DFT results

bare Cu(111) versus methylated amorphous SiO2 (a model of SiOCH), with 2.8 Si-CH3 and 1.4 OH per nm², initial uptake of bis(ethylcyclopentadienyl)ruthenium after the inhibitor pyrrole (100 Pa; a layer with a one-molecule gap in each cell wherever it stays), precursor at 10 Pa | transition-state theory on r²SCAN+rVV10 (no better than guessing on published processes) (remark: this method missed its lab check on sticking probabilities; first steps on ideal surfaces, not a film's selectivity; one patch of a glass that a learned potential made; the slab may have a lower form; this approach missed its lab check on selectivity; uptake on Cu(111) is rough; uptake on SiOCH may be too high) | log10(R_Cu(111)/R_SiOCH) for uptake at 250 °C 9.8 | log10(R_Cu(111)/R_SiOCH) for uptake at 350 °C 7.5
the gas-phase ion-pair formation e⁻ + ZnClI → ZnCl⁺ + I⁻ + e⁻ | CCSD(T)//ωB97X-D3(BJ) (remark: not checked against measurements) | 0 K thermochemical limit for the reaction 9.22 eV
fluorosilicate glass (SiOF) with 7 atomic percent fluorine (model composition Si36F8O68), reaction Si-F + H2 → Si-H + HF of one molecule with one Si-F bond, a single 1.59 Å bond taken as typical, Si under attack has 1 Si–F and 3 Si–O bonds, leaving F is bonded to 1 Si | r²SCAN on r²SCAN+rVV10 geometries (remark: barely checked against measurements; the glass is a bond-switching model; probably about 0.2 eV too low, to judge by coupled cluster on molecules) | saddle-point energy (isolated molecule + pristine glass taken as zero) 2.66 eV | E_TS − E(lowest state of the molecule beside the bond) 2.67 eV
reaction SiH3I(g) + e⁻ → SiH2I⁻(g) + H(g) | CCSD(T)//ωB97X-D3(BJ) (remark: not checked against measurements) | 0 K thermochemical limit for the reaction 1.63 eV
4H-SiC, complex of fluorine incorporated on the carbon sublattice and a nitrogen interstitial defect, 4H polytype, charge +1, spin 1/2, on the hexagonal site of C, about Cs symmetry, nucleus: F with 1 Si at 1.62 Å, part of the defect, 1.96 Å from the atom with the most spin | hybrid DFT (HSE06) (remark: a lower, rearranged state exists) | site spin magnetisation (Voronoi-cell integration) 0.085 electrons | N_s↑ − N_s↓ in the atom's PAW sphere 0.006 electrons | p contribution to the site's PAW-sphere spin magnetisation 0.074 electrons
BN (F-43m), As on B's site, neutral | r²SCAN + T-matrix and Boltzmann transport (remark: this method missed its lab check) | critical defect concentration for a 10% drop in κ_L at 300 K 2e+18 per cm³ | critical defect concentration for a 50% drop in κ_L at 300 K 3.3e+19 per cm³
the gas-phase ion-pair formation e⁻ + Ir(acac)(C4H6) → Ir(C4H6)⁺ + acac⁻ + e⁻, acac: acetylacetonato, ligand: butadiene | PBE0-D3(BJ)//ωB97X-D3(BJ) (remark: not checked against measurements) | 0 K thermochemical limit for the reaction 8.70 eV
OH-terminated m-HfO2(-111) (terminal OH: 2.3 nm⁻², bridging OH: 2.3 nm⁻²), C atom (bonded to 2 O, and to O and Hf of the surface) of intact adsorbed CO2, θ = 0.76 nm⁻² | HSE06 ΔSCF on r²SCAN+rVV10 geometries (remark: not checked against measurements; at best metastable, as a reacted form is lower; less sure, as electrons probably drifted into a level that the hole pulls down) | C 1s chemical shift referenced to the carbon atom bonded to 2 O in the free CO2 molecule -2.80 eV
hydrogenated amorphous carbon (a-C:H) with 36% H (modelled as C96H54), one N2 molecule, at one cell's bottleneck, centred 1.81 Å from the nearest atom of the undisturbed glass, closest contact N to H 1.89 Å | transition-state theory on r²SCAN+rVV10 (remark: not checked against measurements; the glass is a bond-switching model; for the intact gas, which may also react with the glass; uncertain by an order of magnitude or more; a real film may be far more permeable) | log10 of that cell's dilute-gas permeability in mol/(m s Pa) at 25 °C -36.4 | log10 of that cell's dilute-gas permeability in mol/(m s Pa) at 200 °C -28.5 | log10 of that cell's dilute-gas permeability in mol/(m s Pa) at 400 °C -24.4
Si-N bond breaking by H2O, with assistance from H3PO4, in the water-solvated Si(NH2)3-N(CH3)SiH3 cluster model of SiCN, extra explicit waters: 3, etchant: 1 M, mechanism: associative | ωB97M-V/SMD//B3LYP-D4 (remark: this method missed its lab check) | Gibbs free energy of the reactant complex relative to the separated reactants at 25 °C -21.3 kJ/mol | G_rel of the 1st intermediate (adduct, T = 25 °C, referenced to separated reactants) -29.6 kJ/mol | free energy at 25 °C of the second activated complex (2 hydrogen transfers) relative to the sum of the individual reactant free energies -14.3 kJ/mol | relative Gibbs energy of the adduct INT2 (25 °C, separated reactants as zero) -67.3 kJ/mol | ΔG(separated reactants → TS3) at 25 °C with 2 H transfers in TS3 -24.9 kJ/mol | Int3 adduct free energy vs. free reactants (25 °C) -33.3 kJ/mol
underdense amorphous InGaZnO4 of density 5.53 g/cm³, O atom (bonded to 1 In, 2 Ga and 1 Zn; to 1 In and 2 Ga without the defect; 3.40 Å from the defect) at an O vacancy holding one H (charge +1; as H on metal; the missing O was bonded to 1 Ga and 2 Zn; nearest metals Zn at 2.1 Å, Ga at 2.2 Å, Zn at 2.5 Å, Zn at 3.3 Å and Ga at 3.8 Å) | DFT (r2SCAN) (remark: not checked against measurements; a learned potential made the glass; includes a lasting rearrangement of the glass; without the cell's charged background, about 0.2 eV higher per unit of positive charge; with the core hole its sign may differ) | initial-state O 1s binding energy relative to the average for oxygen in the defect-free film 0.65 eV | O 1s binding energy shift in the initial-state approximation, relative to the same atom without the defect 0.54 eV
hydroxylated monoclinic ZrO2(-111) surface (4.5 bridging OH/nm²), N atom (in C6H17N2OZr; bonded to 2 C and Zr) of the adsorbed product of the step O-Zr(NEtMe)3* + H2O → O-Zr(NEtMe)2(OH)* + HNEtMe (earlier: Zr(NEtMe)4 binds at O-H and loses NEtMe as HNEtMe), θ = 0.75 nm⁻² | HSE06 ΔSCF on r²SCAN+rVV10 geometries (remark: its lab check passed, but had no case like this; the product may have lower forms) | N 1s XPS peak position on a binding-energy scale zeroed at the adsorbate-free surface's vacuum level and calibrated with one measured line 402.39 eV